Calculated properties

Formula  Case  Method  Remark  Thermochemical threshold energy at 0 K [eV]
reaction Ni(CO)2(PF3)(g) + e⁻ → Ni(CO)(PF3)⁻(g) + CO⁺(g) + e⁻  -  r²SCAN-D4//ωB97X-D3(BJ)  not checked against measurements; the double hybrid and the other functionals disagree  14.76
gas-phase dissociative ionization e⁻ + GeH2(thf) → GeH2⁺ (as loosely held pieces) + THF + 2 e⁻  thf: tetrahydrofuran  PBE0-D3(BJ)//ωB97X-D3(BJ)  not checked against measurements  9.57
gas-phase ion-pair formation e⁻ + HMe-amd → Me-amd⁺ (rearranged) + H⁻ + e⁻  parent molecule: N,N'-dimethylacetamidine  PBE0-D3(BJ)//ωB97X-D3(BJ)  not checked against measurements  11.50
the gas-phase dissociative ionization e⁻ + Ir(MeCp)(CO) → Ir(CO)⁺ + MeCp + 2 e⁻  -  r²SCAN-D4//ωB97X-D3(BJ)  not checked against measurements; a ground state's spin is unsure  11.94